First-principles data

Task: estimate the r2SCAN result for Ca8MgAu2 (C2/m).
Answer: mean Bader basin volume (Ca) 20.9 Å³, mean Bader basin volume (Mg) 75.4 Å³ and mean Bader basin volume (Au) 64.1 Å³

Q: What does r2SCAN give for Rb2Zn3F8 (C2/m)?
A: The field gradient Vzz (Rb) is -7.56 ×10²¹ V/m², the field gradient's asymmetry (Rb) is 0.44, the quadrupole coupling size (Rb) is 24.4 MHz and the highest NQR line (Rb) is 12.6 MHz.

Task: estimate the r2SCAN result for Sr2Ir3InGa4 (P-4m2).
Answer: interband ε2 (3 eV) 9.9 and interband ε2 (5 eV) 5.2

Q: What does r2SCAN give for NiGaAm3S7 (P63)?
A: The site moments (Am) is 5.90 μB.

Measurements on CdO (Fm-3m) find an electron mass of 0.2 m_e (300 K).
Q: What does r2SCAN give for CdO (P63mc)?
A: The electron effective mass is 0.06 m_e.

Q: What does r2SCAN give for NaEuCr2O8 (I-4)?
A: The electron density of states mass is 20 m_e, the effective density of conduction states at 300 K is 2.2e+21 per cm³, the distance to the next conduction band of its spin is 1.98 eV, the distance to the conduction bottom of the other spin is 2.07 eV, the hole mass is 4.6 m_e and the hole density of states mass is 7.4 m_e.

Q: What does HSE06 give for Mg4PdSn2 (Cmmm)?
A: The computed band gap is 0.00 eV.

Task: estimate the r2SCAN result for FrBi(SeO4)2 (R-3).
Answer: mean Bader charge (Fr) 0.94 e, mean Bader charge (Bi) 2.17 e, mean Bader charge (Se) 2.96 e and mean Bader charge (O) -1.13 e